When the (100) surface of ordered Sn0.5Si0.5O2 (I-4, #82) (7.9 Å thick film) is calculated with r2SCAN, the CBM depth below vacuum is 4.96 eV. We ran r2SCAN on Br substituting for Se (next to 1 Mg and 3 Zn) in MgZnSe2 (P3m1) (under -0.8% of biaxial strain in the (0001) plane, 1 in 18) (remark: doubtful: it includes the strain energy of another functional's geometry) and found that its energy of substitution is 1.71 eV. We ran r2SCAN on the (100) surface of matlockite-type lanthanum oxychloride (4.1 Å thick film) and found that its CBM depth below vacuum is 2.04 eV. When a neutral Si vacancy in diamond cubic Si (Fd-3m) (32-atom cell) is calculated with mBJ, the theoretical largest eigenvalue gap in the neighborhood of the Fermi level is 0.504 eV and the theoretical energy gap between occupied and unoccupied states is 0.000 eV. Experiment gives Si (Fd-3m) a band gap of 1.12 eV (298 K, undoped). We ran PBE0@PBE on Bi substituting for Si (site 2 of 2) in GeSi5N8 (I-4) (1 in 20) and found that its theoretical largest eigenvalue gap in the neighborhood of the Fermi level is 2.079 eV, its theoretical energy gap between occupied and unoccupied states is 1.826 eV, its total spin magnetic moment of the cell is 1 Bohr magnetons and its largest single-site spin moment (m_max) is 0.124 Bohr magnetons. When Cs8Mg4Sb3AsI4 (P1, #1) is calculated with LDA (remark: doubtful), the hole effective mass m_h* harmonically averaged over directions is 1.148 m_0. When a 2D sheet of ordered Sb2Se1.5Te1.5 (Cm, #8) (1L) is calculated with r2SCAN+D3(BJ), the cleaving energy is 0.32 J/m². When Ge4Si3C (P3m1) is calculated with PBE, the a is 3.798 angstrom, the length of lattice vector c is 12.60 angstrom, the density ρ is 4.080 g/cm3, the ⟨d_NN⟩ is 2.268 angstrom and the shortest interatomic distance is 2.036 angstrom. When nitrogen substituting for boron (N_B) in iron aluminum boride (Fe2AlB2) (Cmmm, #65) (dopant: N, 25%) is calculated with AM05, the electronic density of states near the Fermi level (within about 0.4 eV) is 0.637 states/eV per atom, the spin polarization near E_F is -10.76 %, the total spin magnetic moment of the cell is 2.762 Bohr magnetons and the largest single-site spin moment (m_max) is 0.970 Bohr magnetons. When a 2D sheet of HfSeTe (P3m1, #156) (1L) is calculated with LDA, the enthalpy of formation is -1.01 eV/atom. We ran r2SCAN on a neutral native antimony interstitial (Sb_i) in pyrite-type platinum diantimonide (calculated in a cell of 48 atoms) and found that its electronic density of states near the Fermi level (within about 0.4 eV) is 0.231 states/eV per atom. When phosphorus substituting for sulfur (P_S) (next to 2 Sn and 1 Ti) in titanium tin sulfide (TiSn3S8) (R-3m, #166) (substitution level 1/16) is calculated with PBEsol, the energy of substitution is 2.09 eV.